With SCAN, we obtain for the point defect In_Si in β-Si3N4 (1-in-12 replacement) (remark: doubtful: the moment doesn't fit the electron count, so bands are partly filled on this k-mesh) a net spin moment of the cell of 0.813 μB and a largest spin moment on one atom of 0.167 μB. Calculations on a neutral H vacancy in Rb3KH2F2 in I4/mmm (32-atom cell) with r²SCAN yield a net spin moment of the cell of 1 μB and a largest spin moment on one atom of 0.019 μB. With GGA-PBE, we obtain for the point defect C_N (site 2 of 2) in a sheet of NbScN2Br2 (doped with 25% carbon) (remark: doubtful: the moment doesn't fit the electron count, so bands are partly filled on this k-mesh) a net spin moment of the cell of 0.519 μB and a largest spin moment on one atom of 0.200 μB. With GGA-PBEsol, we obtain for Mg substituting for Al in diaspore (HAlO2) in Pnma (12.5% Mg) (remark: doubtful: the moment doesn't fit the electron count, so bands are partly filled on this k-mesh) a net spin moment of the cell of 0.831 μB and a largest spin moment on one atom of 0.158 μB.